{"compound": "clean AlSb(110)", "system": "reaction Si2H6(g) → SiH3* + SiH3* (dissociative adsorption; SiH3 goes to the Sb atom and SiH3 to the Al atom) at two bonded surface atoms (bare Al and bare Sb), 1.61 nm² cell", "method": "HSE06-D3(BJ)//r2SCAN+rVV10", "remark": "r2SCAN+rVV10 missed its lab check on barriers", "activation barrier from the adsorbed state [eV]": 1.44, "ΔETS with reactants at infinite separation as reference [eV]": 0.52, "reverse barrier [eV]": 1.69, "overall energy barrier (largest rise from any state to a later one) [eV]": 1.44}
{"compound": "nitrogen-vacancy–hydrogen complex near the interface of Al2O3-capped GaN(0001)", "system": "1.5 Å into the GaN from its (0001) gallium-face interface with Al2O3 (interface 1)", "method": "DFT-HSE06", "remark": "one site in one model; the passivant doesn't stay bonded at the defect; its depth differs with its charge; this method missed its lab check", "isotropic 69Ga hyperfine parameter at the most spin-polarized atom in charge state +3 [MHz]": 940.9}
{"compound": "Pd at a Σ = 5 (001) twist boundary in bcc Mo", "system": "1 solute atom per 0.99 nm²", "method": "DFT-r2SCAN", "remark": "only its sign was checked against measurements", "Rice-Wang strengthening energy per solute atom (positive = strengthening, negative = embrittling), solute left at its as-cleaved site [eV]": -0.82, "ΔW_sep (solute at its as-cleaved surface site) [J/m^2]": -0.13}
{"compound": "a-InGaZnO (In:Ga:Zn = 2:1:3)", "system": "Zn atom (neighbours O at 1.92, 1.96 and 2.08 Å; nearest metal Zn at 2.64 Å; 1.59 Å from the defect) with the most spin in its sphere at an O vacancy with one H 3.5 Å away (charge 0; as H on metal; the missing O was bonded to 1 Ga and 3 Zn; the metals nearest to the vacant site are Zn at 1.6 Å, Zn at 2.0 Å, Zn at 2.0 Å, Zn at 2.2 Å and Zn at 3.2 Å)", "method": "LAK on r2SCAN geometries", "remark": "a learned potential made the glass; this form is never the stable one in HSE06", "s-projected atomic spin population (PAW sphere) [electrons]": 0.074, "spin-up minus spin-down p occupancy of the atom's PAW sphere [electrons]": 0.068, "spin-up minus spin-down d occupation in the atom's PAW sphere [electrons]": -0.008}
{"compound": "atomic Si adsorbed on Si-terminated NiSi2(111) precovered with 5.2 CH3 per nm²", "system": "1.15 nm² cell", "method": "rev-vdW-DF2", "remark": "this method missed its lab check on clean surfaces", "energy of formation from SiH4(g) and H2(g) [eV]": -0.01, "adsorption energy penalty vs. the clean surface (positive = weaker binding) [eV]": 0.12}
{"compound": "a-SiO2 terminated by OH at an areal density of 4.1 nm⁻²", "system": "band of the O-H stretch of hydrogen-bonded OH bonded to Hf and Si (one mode per cell) at the reacting site before the step O-H* + O-HfBr3* → (O)2HfBr2* + HBr (earlier: HfBr4 binds at O-H and loses Br as HBr), 1.5 nm² surface cell", "method": "r2SCAN+rVV10", "remark": "such values missed their lab check in r2SCAN+rVV10; one small patch, and a learned potential made the glass; rough for a hydrogen-bonded group", "ν_anh (Morse estimate) [cm⁻¹]": 3239}
{"compound": "Rh(C2H4)2(acac) adsorbed on the (111) facet of rhodium precovered with 5.1 C2H5 per square nanometre", "system": "1.57 nm² cell, acac: acetylacetonate", "method": "rev-vdW-DF2", "q_Bader(ads) [e]": 0.03, "work function change upon adsorption, ΔΦ [eV]": -0.01, "highest-frequency harmonic mode of the adsorbate [cm⁻¹]": 3109}
{"compound": "RhSi", "space_group": "Pnma", "system": "Pd on Rh's site", "method": "RPBE on r2SCAN geometries", "remark": "not checked against measurements", "heat of solution of palladium (references: bulk Pd and bulk Rh) [eV]": 0.48}
{"compound": "monoclinic Ga2O3 (β phase, C2/m) with a substitutional Lu density of 6.3×10²⁰/cm³ (1.67% of the Ga lattice sites)", "system": "ordered neutral dopants, site CN = 6 (O neighbors), undoped-host lattice (r2SCAN), w/o SOC", "method": "DFT-r2SCAN", "remark": "not checked against measurements", "relative conduction band velocity at EF assuming one electron per dopant (doped over undoped, with the dopant-array band-folding correction)": 0.99, "spectral weight of the unfolded conduction band at the level corresponding to one electron per dopant [%]": 98, "Lu-derived fraction of the conduction band (CB) at the nominal Fermi level for one electron per impurity [%]": 0.4, "contribution of the replaced host atom to the conduction band before doping, at the Fermi level for one electron per dopant [%]": 0.9}
{"compound": "regular near-interface Ge-Ge bond in a nitrided-GeO2/Ge(001) stack", "system": "1.1 Å into the Ge from interface 2, total charge 0, reaction: among the atoms of Ge-Ge + NH3, a step that breaks Ge-N, Ge-Ge and N-H and forms Ge-H, Ge-H, Ge-O and Ge-N", "method": "HISS", "remark": "one path at one site in one model; an end point may not be fully relaxed; the path dips below its start; not checked against measurements", "ΔEIS vs. neutral site + NH3(g) [eV]": 0.73}
{"compound": "gas-phase reaction W(NH2)3Cl2 + NH3 → W(NH2)4Cl + HCl", "method": "transition-state theory with Eckart tunneling on PBE0-D3(BJ)//ωB97X-D3(BJ)", "remark": "the same calculation in ωB97M-V missed its lab check on rates; strong spin-orbit coupling is left out", "common logarithm of the high-pressure limiting rate coefficient in cm³ molecule⁻¹ s⁻¹ at 100 °C": -17.3, "common logarithm of the high-pressure limiting rate coefficient in cm³ molecule⁻¹ s⁻¹ at 200 °C": -15.9, "common logarithm of the high-pressure limiting rate coefficient in cm³ molecule⁻¹ s⁻¹ at 300 °C": -15.4, "common logarithm of the high-pressure limiting rate coefficient in cm³ molecule⁻¹ s⁻¹ at 400 °C": -15.0}
{"compound": "gas-phase reaction RhCl(CO)2 + CH3SH → Rh(CH3S)(CO)2 + HCl", "method": "PBE0-D3(BJ)//ωB97X-D3(BJ)", "remark": "the same calculation in ωB97M-V missed its lab check on transition metals' reaction enthalpies", "H(products) − H(reactants) at 298 K [kJ mol⁻¹]": 2.4}
{"compound": "clean β-Ga2O3(010) slab", "system": "ordered monolayer of the carboxylic acid C9H18O2 (R-COOH → RCOO* + H*, R = octyl, H* on a surface anion), 3-molecule cell, 4.37 molecules/nm²", "method": "rev-vdW-DF2", "remark": "not checked against measurements; the uncoated surface has a lower, rebuilt form", "reaction energy per molecule relative to the uncoated surface and gas-phase molecules (negative = favorable) [eV]": -2.92, "reaction energy per unit area relative to the uncoated surface and gas-phase molecules (negative = favorable) [eV/nm²]": -12.7}
{"compound": "InP (F-43m) at a substitutional Hf doping level of 6.1×10²⁰ cm⁻³ (In-site dopant fraction x = 3.12%)", "system": "periodic dopant array, charge state q = 0, cell fixed to the undoped r2SCAN+rVV10 lattice, no SOC", "method": "DFT-r2SCAN", "remark": "not checked against measurements; dopant states pin the Fermi level, so the carrier count is an estimate", "band centre of the majority-spin Hf d states in the conduction band above the VBM [eV]": 1.72, "bottom of the majority-spin Hf d level in the conduction band, above the valence band edge [eV]": 1.63, "top of the spin-majority Hf d-derived band in the CB, measured from the VBM [eV]": 1.84, "occupation of the majority-spin Hf d level in the conduction band [%]": 43, "percentage of the majority-spin Hf d level in the conduction band residing on Hf [%]": 53}
{"compound": "Ge dangling bond bonded to two Si atoms and one Ge atom near the interface between SiO2 and fully relaxed Si0.5Ge0.5(001)", "system": "0.5 Å into the Si0.5Ge0.5 from interface 2, total charge 0, reaction: Ge-H + H′2 → Ge-H′ + HH′", "method": "r2SCAN+rVV10 + transition-state theory with a kT/h prefactor", "remark": "one path at one site in one model; the same calculation in HSE06 missed its lab check", "log10 of the zero-point-energy-corrected forward reaction frequency in Hz (s⁻¹) at 125 °C": -13.9, "log10 of the zero-point-energy-corrected forward reaction frequency in Hz (s⁻¹) at 400 °C": -2.7, "log10 kr (s⁻¹, ZPE-corrected, T = 125 °C)": -13.9, "log10 kr (s⁻¹, ZPE-corrected, T = 400 °C)": -2.7}
{"compound": "TaN", "space_group": "P-6m2, No. 187", "system": "tin substitutional on tantalum (SnTa), chemical-potential range limited by precipitation of the pure elements or by vacancies forming spontaneously, without other compounds as competing phases", "method": "DFT-r2SCAN", "remark": "not checked against measurements", "dissolution energy of Sn from bulk Sn (Ta-rich) [eV]": 5.38, "dissolution energy of Sn from bulk Sn (N-rich) [eV]": 2.73}
{"compound": "3R-MoS2", "space_group": "R3m", "system": "Ba on Mo's site", "method": "r2SCAN+rVV10", "remark": "this charge state isn't settled", "d_min(Ba–S), q = 0 [Å]": 2.69, "Δr(Ba) from the lattice site, q = 0 [Å]": 1.19, "d_min(Ba–S), q = -1 [Å]": 2.68, "Δr(Ba) from the lattice site, q = -1 [Å]": 1.07, "d_min(Ba–S), q = -2 [Å]": 2.70, "Δr(Ba) from the lattice site, q = -2 [Å]": 0.90}
{"compound": "hydroxylated (0001) surface of hexagonal La2O3 with 10.0 OH groups per nm²", "system": "surface O atom (bonded to 2 La, and to W of the adsorbate; 0.2 Å above the adsorbate-free surface's top heavy atom) beside the adsorbed product of the step O-H* + WF6 → O-WF5* + HF, adsorbed at a surface density of 0.83 × 10¹⁴ per cm²", "method": "HSE06 ΔSCF on r2SCAN+rVV10 geometries", "remark": "its lab check passed, but had no case like this; one of several forms of this termination; the surface is metastable, as it has a lower form; the substrate's O line converged slowly; the product may have lower forms; a little less sure, as it converged slowly", "ΔEB(O 1s) relative to the substrate line [eV]": 1.95}
{"compound": "4H-SiC", "space_group": "P63mc, No. 186", "system": "carbon–magnesium defect pair (C_i–Mg_Si), 4H polytype, charge +1, Cs symmetry, local vibrational mode: the 3rd highest of 8, mostly of atoms other than the defect's C and Mg", "method": "HSE06 at r2SCAN's lattice", "remark": "may lie within the host's longitudinal optical band", "harmonic wavenumber [cm⁻¹]": 987}
{"compound": "uncovered (111) face of copper", "system": "band of the rock of CH3 bonded to N (the 3rd highest in wavenumber of 3 such; one mode per cell) at the reacting site after the step SiMe3(NMe2) → SiMe3* + NMe2*, 0.9 nm² surface cell", "method": "rev-vdW-DF2", "remark": "such values missed their lab check in r2SCAN+rVV10; the product may have lower forms", "harmonic wavenumber [cm⁻¹]": 1054}
{"compound": "a single Cu adatom on graphene under 1.5% of biaxial tension", "method": "r2SCAN+rVV10", "remark": "this method missed its lab check on metal adatoms", "atomic adsorption energy with respect to the isolated atom (negative means binding) [eV]": -0.671}
{"compound": "H/Si0.5Ge0.5(100)-(2×1) with two H per dimer, one on each atom", "system": "O atom (in C4H10AlO; bonded to C and Al) of the adsorbed product of the step Si-H* + AlMe2(OiPr) → Si-AlMe(OiPr)* + CH4, adsorbed at a surface density of 0.82 × 10¹⁴ per cm²", "method": "PBEsol ΔSCF on r2SCAN+rVV10 geometries", "remark": "its lab check passed, but had no case like this; one random arrangement of the alloy; the product may have lower forms", "O 1s BE (vs. E_vac of the adsorbate-free surface, one-point calibration to experiment) [eV]": 535.84}
{"compound": "IrSi", "space_group": "Pnma, No. 62", "system": "rhenium substitutional on iridium (ReIr)", "method": "RPBE on r2SCAN geometries", "remark": "not checked against measurements", "heat of solution of rhenium (references: bulk Re and bulk Ir) [eV]": 1.40}
{"compound": "PdSi", "space_group": "Pnma, No. 62", "system": "structure type MnP, lattice parameters b < a < c, [100] tensile test under uniaxial stress conditions", "method": "DFT-r2SCAN", "remark": "past the first instability in r2SCAN", "ε_trans (⊥ load, ⊥ [010]) at ε_axial = +15% [%]": 0.5, "ε_trans (⊥ load, ⊥ [010]) at ε_axial = +17.5% [%]": 0.6, "ε_trans (⊥ load, ⊥ [010]) at ε_axial = +20% [%]": 0.7}